Simulation summary

When ordered Ga<sub>0.25</sub>Al<sub>0.75</sub>As [#115] is calculated with evGW0@PBEsol, the calculated band gap E<sub>g</sub> is 1.9 eV. In experiments on Ga0.25Al0.75As (alloy, F-43m), the band gap is 2.0 eV (300 K, indirect, Schottky barrier photoresponse).
When ordered Ba<sub>0.25</sub>Sr<sub>0.5</sub>Ca<sub>0.25</sub>Se [#65] is calculated with GLLB-SC, the calculated band gap E<sub>g</sub> is 4.1 eV.